LaZrO2 in P-3m1 by r2SCAN meta-GGA -> density 6.50 g/cm³, energy above competing phases 297 meV/atom, cohesive energy 6.58 eV/atom, states at Fermi level 0.18 per eV per atom